{"compound": "InGaSbAs", "space_group": "R3m", "system": "Cd substituting for In, 1 in 7", "method": "PET-MAD-S 1.6 (machine-learned potential)", "substitution energy [eV]": 0.47}
{"compound": "GaAl3N4", "space_group": "R-3m", "system": "(11-20) surface, 7.3 Å film", "method": "PBE", "conduction band minimum below the vacuum level [eV]": 4.35}